According to binary-encounter-Bethe (BEB) theory on G0W0 levels//ωB97X-D3(BJ), gaseous Mo(CO)2(NH3) (name: amminedicarbonylmolybdenum) (remark: not checked against measurements; a ground state's spin is unsure) has a maximum total ionisation cross section by electron impact of 18.7 Å² and an electron energy at which the ionization cross section peaks of 72 eV.

According to binary-encounter-Bethe (BEB) theory on Hartree-Fock orbitals with an ωB97M-V threshold, gaseous InMe(OiPr) (name: isopropoxo(methyl)indium) (remark: this method missed its lab check) has a maximum total ionisation cross section by electron impact of 16.6 Å².

At the binary-encounter-Bethe (BEB) theory on G0W0 levels//ωB97X-D3(BJ) level, gaseous TiO(OH) (name: hydroxooxotitanium) (remark: not checked against measurements) shows a maximum total ionisation cross section by electron impact of 8.33 Å² and an electron energy at which the ionization cross section peaks of 86 eV.

At the binary-encounter-Bethe (BEB) theory on Hartree-Fock orbitals with an ωB97M-V threshold level, gaseous B(vinyl)Cl2 (name: dichloro(vinyl)borane) (remark: this method missed its lab check) shows a maximum total ionisation cross section by electron impact of 12.2 Å².